DFT results

DFT (r2SCAN) run on amorphous Ga-Zn mixed oxide with a molar Ga-to-Zn ratio of 1:5, Zn atom (bonded to 3 O; to 4 O without the defect; 2.60 Å from the defect) at an O vacancy (charge 0; the missing O was bonded to 5 Zn; nearest metals Zn at 1.9 Å, Zn at 2.0 Å, Zn at 2.1 Å, Zn at 2.4 Å and Zn at 2.6 Å) (remark: such values missed their lab check; a learned potential made the glass) finished: QCC C_Q for Zn-67 = 49.9 MHz, asymmetry parameter η of the electric field gradient tensor = 0.23
harmonic transition-state theory on rev-vdW-DF2 run on reaction Ni(tmeda)Cl2* → Ni(CH3N(CH2)CH2CH2N(CH3)CH3)Cl2* + H* on Al/Ni-terminated NiAl(110) precovered with 11.0 H per nm², 1.64 nm² cell, tmeda: tetramethylethylenediamine (remark: this method missed its lab check on clean surfaces' barriers; any barrier to entering the layer is left out; may be too fast, as any rise to the separated fragments isn't counted) finished: log10 of the reactive sticking coefficient at 300 °C, neglecting site blocking by the layer = -2.6
RPBE on r2SCAN geometries run on TiSi (space group Pnma), Ga on Si's site (remark: not checked against measurements) finished: dissolution energy of Ga with elemental bulk Ga and Si as reference states = 0.61 eV
r2SCAN+rVV10 run on La₂Si₂O₇ (amorphous), reaction La-O + H2 → La-H + H-O of one molecule with one La-O bond, at one 2.53 Å bond picked as typical, with the attacked La bonded to 8 O, and the leaving O to 4 La at angles of 93°, 103° and 111° to the bond, before the molecule comes (remark: a learned potential made the glass) finished: net charge on the attacked La by Bader partitioning = 2.23 e, atoms-in-molecules (AIM) net charge of the leaving oxygen = -1.33 e
r2SCAN+rVV10 run on amorphous InGaZnO₄ with 6.9 OH groups/nm², F atom (in F4Mo; bonded to Mo; accepting an H bond from O; one of 2 alike) of the adsorbed product of the step O-H* + O-MoF5* → (O)2MoF4* + HF (earlier: MoF6 binds at O-H and loses F as HF), coverage 0.86 per nm² (remark: one small patch, and a learned potential made the glass; the surface is metastable, as it has a lower form; the product may have lower forms) finished: d(F–Mo) = 1.94 Å, H···A hydrogen-bond length (accepted from O) = 1.89 Å, height z (z = 0 at the top heavy atom of the adsorbate-free surface) = 0.6 Å
DFT (r2SCAN) run on β-Si₃N₄(0001) (6.0 NH₂, 6.0 NH per nm²) after NH₂ → F exchange at 4.0 per nm², one impact of a neutral 25 eV Ar atom, incident along the normal, on a line that passes 1.43 Å from F 0.2 Å below the top and 1.64 Å from H 0.8 Å below the top, slab at 0 K, at the moment of the greatest force on the projectile (remark: not checked against measurements; one trajectory, not a mean) finished: relative potential energy (reference: substrate at rest, projectile far from the surface) = 11.42 eV
hybrid DFT (HSE06) run on α-aluminum(III) oxide (space group R3̄c), complex formed by a Mg-for-Al substitution and a Mg-for-Al substitution, charge +1, spin 3/2, about C1 symmetry, nucleus: O with 4 Al at 1.87 to 2.04 Å, 2.49 Å from the atom with the most spin (remark: the ground state is unsure) finished: smallest-magnitude principal value of the ¹⁷O hyperfine tensor = 2.87 MHz, ¹⁷O A-tensor eigenvalue of intermediate magnitude = 2.90 MHz, largest-magnitude principal value of the ¹⁷O hyperfine tensor = -25.2 MHz, core spin-polarisation contribution to A_iso(¹⁷O) = 7.80 MHz
r2SCAN on r2SCAN+rVV10 geometries run on Ta₃N₅ (amorphous), one H2 molecule, at one cell's lowest site, centred 2.43 Å from the nearest atom of the undisturbed glass, closest contact H to N 2.11 Å (remark: not checked against measurements; a learned potential made the glass; for the intact gas, which may also react with the glass) finished: gas insertion energy E_ins (w.r.t. the free gas, negative for binding) = 0.36 eV